crystal  space group  theory  result
trigonal Ba5NiO2  P-3m1, trigonal  r2SCAN meta-GGA  mass density 4.73 g/cc; E_compound − E_competing phases 126 meV atom⁻¹; atomisation energy per atom 3.84 eV per atom; density of states at the Fermi level 0.53 per eV per atom
monoclinic Ni2P2O7  C2/c, monoclinic  r2SCAN+U  magnetic moment 0.00 μB per atom